the FCC Ir symmetric tilt GB (Σ11, GB plane (113), rotation axis [1-10]) was studied in DFT-PBEsol (remark: not checked against measurements), where its work of separation equals 6.02 J/m^2.
an asymmetric Σ5 (110)/(7-10) [001] tilt boundary in fcc copper was studied in RPBE (remark: not checked against measurements; the cut leaves faces that lie above the crystal's plain ones), where its work of separation equals 1.97 J/m^2.
a Σ19 [1-10] symmetric tilt boundary on (331) planes in face-centered cubic Al was studied in DFT-r2SCAN (remark: not checked against measurements), where its work of separation equals 1.60 J/m^2.
the Σ15 (5-12)[11-2] symmetric tilt grain boundary in bcc Mo was studied in DFT-PBEsol (remark: not checked against measurements), where its work of separation equals 4.82 J/m^2.
Within DFT-PBEsol, the (501)[010] symmetric tilt grain boundary in θ-CuAl2 (remark: not checked against measurements) is found to have a work of separation of 2.58 J/m^2.
Within RPBE, the bcc Ta Σ57 (871)[-111] symmetric tilt grain boundary (remark: not checked against measurements; may depend on the cell's size) is found to have a work of separation of 3.82 J/m^2.
7 B atoms per nm² between two MnP-type NiSi(010) crystals (listed from the bottom up, close-packed rows parallel) was studied in DFT-PBEsol (remark: the same calculation in r2SCAN missed its lab check; an idealized interface), where its work of separation at the weakest cut equals 3.77 J/m^2.
the (20-25) symmetric tilt boundary about the [1-210] axis in hexagonal close-packed Re was studied in DFT-PBEsol (remark: not checked against measurements; a lower structure may exist; the work of separation may be too high; may not be converged), where its work of separation equals 6.25 J/m^2.
a (42-63) twin in MoP (WC prototype) was studied in DFT-PBEsol (remark: not checked against measurements), where its work of separation equals 3.30 J/m^2.
the (20-25) symmetric tilt boundary about the [1-210] axis in hexagonal close-packed Ru was studied in DFT-PBEsol (remark: not checked against measurements), where its work of separation equals 5.56 J/m^2.
a (31-42) twin in TaN (WC prototype) was studied in DFT-r2SCAN (remark: not checked against measurements; a lower structure may exist; may not be converged; the cut leaves faces that lie above the crystal's plain ones), where its work of separation equals 3.81 J/m^2.
Within DFT-r2SCAN, the [1-10] symmetric tilt boundary Σ17(223) in Rh (fcc) (remark: not checked against measurements) is found to have a work of separation of 3.84 J/m^2.